1. the gas-phase dissociative electron attachment e⁻ + TaCl5(NH3) → TaCl4(NH3) + Cl⁻: r²SCAN-D4//ωB97X-D3(BJ) (remark: not checked against measurements) thermochemical onset at 0 K 0.37 eV
2. amorphous phase of In-Ga-Zn-O with 4:1:1 cation stoichiometry, O atom (bonded to 2 In, 1 Ga and 1 Zn; 3.08 Å from the defect) at an O vacancy holding one H (charge -1; as H on metal; the missing O was bonded to 4 In; nearest metals Ga at 1.7 Å, In at 1.7 Å, In at 1.8 Å, In at 3.2 Å and Zn at 3.6 Å): r2SCAN (remark: not checked against measurements; a learned potential made the glass; it may ionize in a larger cell; metals trap two of the electrons, and in HSE06 such forms are almost never as stable as charge +1; without the cell's charged background, about 0.2 eV higher per unit of positive charge; with the core hole its sign may differ) initial-state oxygen 1s core-electron binding energy minus its mean value in the film without defects 0.24 eV, initial-state O 1s core-level shift (CLS) from the same atom's binding energy in the pristine structure -0.11 eV
3. indium phosphide (InP), La incorporated on the In sublattice (LaIn), charge state 0, defect concentration 1×10²⁰ cm⁻³, T = 300 K, within the RTA: PBEsol (partly with r²SCAN force constants) + T-matrix and Boltzmann transport (remark: the same calculation in r2SCAN missed its lab check; from a small supercell, whose images affect the defect strongly) vibrational frequency below which modes carry 50% of the phonon heat flux 1.6 THz, phonon mean free path Λ corresponding to a normalized cumulative thermal conductivity of 50% 160 nm
4. Si–C bond-breaking reaction between H2O and the organosilicate low-k model compound Si(CH₃)₂(OH)-CH₃ in the aqueous phase, +3 explicit H2O, pure H2O, direct, no adduct, not the lowest path found: ωB97M-V/SMD//B3LYP-D4 (remark: this method missed its lab check) overall free-energy barrier ΔG‡ (25 °C, largest climb from the reactants or any earlier minimum) 211.0 kJ/mol